DFT results

r2SCAN+rVV10 predicts that a zero-bias MIM junction of FE Hf0.5Zr0.5O2(001) (Pca2_1) with W(110) on both sides (8 cation planes thick, ordered alloy, bcc W strained to fit the film, abrupt single-domain model, polarization counted from cubic fluorite, with 1/2 O added and 1/2 H added for each outermost cation at its top interface, polarized away from the top interface, at the interface that the polarization points away from) (remark: not checked against measurements) has an interfacial Hf–W contact density (Hf in the film, W in the electrode) of 11.4 per nm², a minimum Hf(film)–W(electrode) interatomic distance d_min of 3.15 Å, an average length of interfacial contacts between Hf atoms of the film and W atoms of the electrode of 3.57 Å, an interfacial Zr–W contact density (Zr in the film, W in the electrode) of 13.9 per nm², a minimum Zr(film)–W(electrode) interatomic distance d_min of 3.21 Å and an average length of interfacial contacts between Zr atoms of the film and W atoms of the electrode of 3.67 Å. r2SCAN+rVV10 gives a shorted capacitor of polar (Pca21) Hf0.5Zr0.5O2 (001) between W-ended WN(0001) electrodes (8 cation planes thick, ordered alloy, NiAs-type WN strained to fit the film, abrupt single-domain model, polarization counted from cubic fluorite, at the interface that the polarization points away from) (remark: not checked against measurements; the electrode is strained by up to 7.2%) an interfacial Hf–W contact density (Hf in the film, W in the electrode) of 15.1 per nm², a minimum Hf(film)–W(electrode) interatomic distance d_min of 3.16 Å and an average length of interfacial contacts between Hf atoms of the film and W atoms of the electrode of 3.51 Å.